Simulation summary

Calculations on triclinic NbTaLi$_6$O$_8$ (P$\bar{1}$) with MS-B86bl (remark: doubtful: it includes the strain energy of another functional's geometry) yield an E$_f$ of -2.32 eV atom⁻¹.
Calculations on a neutral O interstitial in Hf2WIrO8 (Cmmm) (24-atom cell) with GGA-PBEsol yield a total spin magnetic moment of the cell of 0.000 Bohr magnetons and a largest on-site spin moment of 0.000 Bohr magnetons.